Computed values

## Sr3Be2O5 (P21/c)
GW (G₀W₀@r²SCAN) results
calculated band gap Eg: 6.5 eV

## monoclinic At4NaSc (P2/m)
HSE results
calculated band gap Eg: 2.1 eV

## SrTeO3 (Pnma)
HSE results
calculated band gap Eg: 4.7 eV

## hexagonal CsLuS2 (cesium lutetium sulfide) (P63/mmc)
HSE results
calculated band gap Eg: 3.0 eV

## orthorhombic Pt3Sb (platinum antimonide) (Cmmm)
r²SCAN results
calculated band gap Eg: 0.0 eV

## CaPb2CdTe4 (P2/m)
HSE results
calculated band gap Eg: 0.2 eV

## rhombohedral AcAlH6 (actinium aluminum hydride) (R-3m)
r²SCAN results
calculated band gap Eg: 3.1 eV

## tetragonal CaPdBi2 intermetallic (P4/nmm)
r²SCAN+rVV10 results
calculated band gap Eg: 0.0 eV